Computed values

At the r2SCAN on r2SCAN+rVV10 geometries level, a Cl atom (in C2H7Cl2HfN2; bonded to Hf; accepting an H bond from O; one of 2 alike) of the adsorbed product of the step O-HfCl3* + Me2NNH2 → O-HfCl2(NHNMe2)* + HCl (earlier: HfCl4 binds at O-H and loses Cl as HCl) on α-cristobalite SiO₂(101) with 4.9 Q³ silanols/nm² (coverage 0.61 per nm²) (remark: the product may have lower forms) shows a Bader charge on Cl in the ground state of -0.68 e, a Bader charge on core-ionised Cl, counting the hole's positive charge of 0.07 e and a Bader electron gain ΔN of the adsorbate in response to core ionization (overestimates the transferred charge) of 0.13. At the PBEsol with a finer k-mesh on r2SCAN+rVV10 geometries level, FE Hf₀.₅Zr₀.₅O₂(111) (Pca2_1) between (111)-oriented platinum plates with no voltage across them (6 cation planes thick, ordered alloy, fcc Pt strained to fit the film, abrupt single-domain model, polarization counted from cubic fluorite, with 1/2 H added for each outermost cation at its top interface, polarized away from the top interface) (remark: not checked against measurements; an electrode reconstructed in the reference capacitor; includes any change in the interface's reconstruction) shows an energy change from the stoichiometric interface, relative to H₂ at 0 K, uncorrected of -0.44 eV per H added. According to r2SCAN+rVV10, the etch step (*Si)3CH + I(g) → (*Si)3C• + HI(g) (I• taking H) on 4H-SiC(000-1), with one H on each top C atom (0.98 nm² cell) (remark: not checked against measurements; on the hexagonally stacked one of this polytype's two terraces; without the halogen atom's spin-orbit coupling) has a reaction energy at infinite separation of both reactants and products of 0.97 eV. According to r2SCAN-D4/SMD//B3LYP-D4, the aqueous cleavage of the Si-N bond of Si(OPO(OH)2)(OH)2-NHSiH3 (a cluster model of nitride in phosphoric acid) by HF with HCl (3 further explicit waters, etchant at 1 mol/L, its parts already together, associative path) (remark: this method missed its lab check; ωB97M-V's Si-N barriers are far below those from measured etch rates) has an effective activation Gibbs energy at 25 °C (maximum rise above the lowest preceding minimum, reactants included) of 19.4 kJ/mol and a log10 of the per-bond transition state theory rate in s⁻¹ at 25 °C with 1 M preformed etchant complex of 9.4.